Calculated properties

1. rutile TiO2 with 2 Al for Ti and 1 O vacancy in 8 formula units, lowest arrangement found, (001) film at -2% biaxial strain, space group Cm: PBEsol (remark: not checked against measurements) minimum Γ-point optical phonon wavenumber (23-atom cell, without LO/TO splitting) 84 1/cm, highest Γ-point optical phonon frequency (23-atom cell, without LO-TO splitting) 864 1/cm
2. perovskite SrTiO₃ supercell of 8 formula units with 2 Ti replaced by Ga and 1 O removed, lowest in energy of the configurations tested, no applied stress, space group Pm: PBEsol (remark: not checked against measurements; its symmetry isn't settled) minimum Γ-point optical phonon wavenumber (39-atom cell, without LO/TO splitting) 21 1/cm, highest Γ-point optical phonon frequency (39-atom cell, without LO-TO splitting) 834 1/cm
3. perovskite (SrTiO₃)_4 cell with Al occupying 1 and Nb occupying 1 of the Ti positions, space group P4/m, lowest-energy configuration sampled, fully relaxed at zero pressure: PBEsol (remark: not checked against measurements) minimum Γ-point optical phonon wavenumber (20-atom cell, without LO/TO splitting) 77 1/cm, highest Γ-point optical phonon frequency (20-atom cell, without LO-TO splitting) 834 1/cm
4. 8-formula-unit anatase TiO₂ supercell with 2 Ge substituted for Ti, single SQS, zero stress, space group C2/m: PBEsol (remark: not checked against measurements) minimum Γ-point optical phonon wavenumber (24-atom cell, without LO/TO splitting) 67 1/cm, highest Γ-point optical phonon frequency (24-atom cell, without LO-TO splitting) 810 1/cm